Q: What does PET-OMat-S (machine-learned potential) give for Mg8SeTe7 [P3m1]?
A: The E$_{form}$ is -0.92 eV per atom.

Task: estimate the PBEsol result for tetragonal ordered Cd$_{0.25}$Hg$_{0.75}$Se [I$\bar{4}$2m].
Answer: E$_{form}$ -0.30 eV per atom

Q: What does optB88-vdW give for hexagonal AgCuTi [P6$_3$/mmc]?
A: The E$_{form}$ is 0.00 eV per atom.

Task: estimate the BLYP result for tetragonal F$_2$HfO$_3$Sr$_2$ [P4/nmm] (remark: doubtful: it includes the strain energy of another functional's geometry).
Answer: E$_{form}$ -3.66 eV per atom

Q: What does HSE06 give for monoclinic CdHgMg$_2$S$_5$Zn [Cm]?
A: The E$_{form}$ is -1.02 eV per atom.

Task: estimate the r2SCAN result for orthorhombic Al$_3$PSb$_2$ [Pmm2].
Answer: E$_{form}$ -0.37 eV per atom

Q: What does HSE06 give for rhombohedral Al$_2$As$_2$In$_3$P$_3$ [R3m]?
A: The E$_{form}$ is -0.45 eV per atom.

Task: estimate the PBEsol result for cubic CuSnZr$_6$ [Pm$\bar{3}$].
Answer: E$_{form}$ -0.23 eV per atom

Q: What does PET-OMat-S (machine-learned potential) give for ZnTl2SnAs4 [I-42m]?
A: The E$_{form}$ is -0.02 eV per atom.

Task: estimate the PBEsol result for CuScTe2 [I-42d].
Answer: E$_{form}$ -0.56 eV per atom

Q: What does r2SCAN give for ZrIr2Li [P4/mmm]?
A: The E$_{form}$ is -0.60 eV per atom.

Task: estimate the LDA result for trigonal HfS$_2$Se$_2$Sn [P$\bar{3}$m1].
Answer: E$_{form}$ -0.93 eV per atom

Task: estimate the r2SCAN result for Sr2CdO3 [Immm].
Answer: E$_{form}$ -2.42 eV per atom

Q: What does HSE06 give for rhombohedral F$_6$MnSr [R$\bar{3}$m]?
A: The E$_{form}$ is -3.11 eV per atom.

Q: What does BEEF-vdW give for cubic NaPbSb [F$\bar{4}$3m]?
A: The E$_{form}$ is -0.19 eV per atom.

Q: What does r2SCAN give for Mo2SiGe3 [Cm]?
A: The E$_{form}$ is -0.17 eV per atom.

Task: estimate the rSCAN result for tetragonal CaCu$_2$PSi [I4mm].
Answer: E$_{form}$ -0.58 eV per atom

Task: estimate the HSE06 result for Mg5ZnSe [P4/mmm].
Answer: E$_{form}$ -0.17 eV per atom

Q: What does RPA@r²SCAN give for tetragonal AuCu$_5$Ga$_2$ [I4/mmm]?
A: The E$_{form}$ is -0.09 eV per atom.

Q: What does r²SCAN+D3(BJ) give for rhombohedral Bi$_2$SSe$_2$ [R$\bar{3}$m]?
A: The E$_{form}$ is -0.47 eV per atom.

Q: What does AM05 give for orthorhombic ordered Mg$_{0.5}$Hg$_{0.5}$Se [Pmn2$_1$]?
A: The E$_{form}$ is -0.71 eV per atom.

Task: estimate the PBEsol result for monoclinic AlGaSTe$_2$ [Cc].
Answer: E$_{form}$ -0.48 eV per atom

Q: What does SCAN give for rhombohedral Co$_3$GePdSi$_3$ [R3] (remark: doubtful: it includes the strain energy of another functional's geometry)?
A: The E$_{form}$ is -0.37 eV per atom.

Task: estimate the HSE06 result for monoclinic AlGa$_3$O$_8$Ti [Cm].
Answer: E$_{form}$ -2.47 eV per atom

Task: estimate the LDA result for tetragonal Mg$_5$OSe$_4$ [I$\bar{4}$m2].
Answer: E$_{form}$ -1.38 eV per atom

Q: What does rVV10 give for monoclinic Cl$_4$In$_2$Mg [C2/m]?
A: The E$_{form}$ is -1.49 eV per atom.

Q: What does RPA@r²SCAN give for Cs1 H6 Ir1 K1 Rb1 [F$\bar{4}$3m]?
A: The E$_{form}$ is -0.37 eV per atom.

Task: estimate the SCAN result for cubic SnSr$_2$ [Fm$\bar{3}$m].
Answer: E$_{form}$ -0.70 eV per atom

Task: estimate the PET-OMAD-S (machine-learned potential) result for orthorhombic Ga$_5$P$_3$Se$_3$ [Pmm2].
Answer: E$_{form}$ -0.47 eV per atom

Q: What does WC give for Hf2TaZr3N6 [R32] (remark: doubtful: it includes the strain energy of another functional's geometry)?
A: The E$_{form}$ is -2.03 eV per atom.

Q: What does PBEsol give for trigonal BeHg$_2$SSe$_2$ [P3m1]?
A: The E$_{form}$ is -0.31 eV per atom.

Q: What does r2SCAN give for cubic ordered AgI$_{0.25}$Cl$_{0.75}$ [Pm$\bar{3}$m]?
A: The E$_{form}$ is -0.54 eV per atom.